## perovskite SrTiO3 with 1 Ti replaced by Hf in a supercell of 8 formula units, stress-free
r2SCAN+rVV10 results
remark: not checked against measurements
energy relative to 0.875 perovskite SrTiO3 + 0.125 perovskite SrHfO3: 37.5 meV per formula unit